We ran r2SCAN+rVV10 on GeCl4 adsorbed on amorphous HfO2 with 6.7 OH per nm² (coverage 0.84 per nm², reacted: split into GeCl3 (on O) and Cl (on Hf), 1 Ge-Cl bond opened) (remark: not checked against measurements; one small patch, and a learned potential made the glass; other products may be lower) and found that its reactive adsorption energy relative to the gas-phase molecule (negative = exothermic) is -1.54 eV.
We ran ωB97M-V//r2SCAN+rVV10 on SiH3(NEt2) adsorbed on bare Si(100), with buckled dimers (p(2×2)) (coverage 0.85 per nm², reacted: split into SiH3 (on Si) and C4H10N (on Si), 1 Si-N bond opened) (remark: the same calculation in r2SCAN+rVV10 missed its lab check; other products may be lower) and found that its reactive adsorption energy relative to the gas-phase molecule (negative = exothermic) is -2.76 eV.